1. SrGeOSe2 in P212121, Ca dopant on a Sr site, 1 in 8: r2SCAN substitutional energy 0.38 eV
2. V3SrO7 in Pmmn, Bi dopant on a vanadium site (9-fold site), 1 in 12: PBEsol (remark: doubtful: the cell's symmetry or starting geometry may have kept it from a lower structure) substitutional energy 3.65 eV
3. PtTe2, Ti dopant on a Pt site in a sheet, 1 in 12: PBEsol (remark: doubtful) substitutional energy -0.44 eV
4. IrNb3 in Pm-3n, Re dopant on a Nb site, 1 in 24: rev-vdW-DF2 (remark: doubtful: it includes the strain energy of another functional's geometry) substitutional energy 0.50 eV
5. In3Ga3P2As4 in P3m1, Si substituting for In (next to 4 P), 1 in 9: HSE06 (remark: doubtful) substitutional energy 1.26 eV
6. Sn4AgPt3La2 in P-4m2, Ge dopant on a Sn site (site 2 of 3), 1 in 16: SevenNet-l3i5 (machine-learned potential) substitutional energy 0.00 eV
7. Au4Cu5 in I4/mmm, Zn substituting for Cu (next to 6 Au and 6 Cu), 1 in 15: r2SCAN (remark: doubtful: it includes the strain energy of another functional's geometry) substitutional energy -0.42 eV
8. Al4Cu3AgLa2 in P-4m2, Au dopant on an Ag site, 1 in 4: OFR2 (remark: doubtful: it includes the strain energy of another functional's geometry) substitutional energy -1.03 eV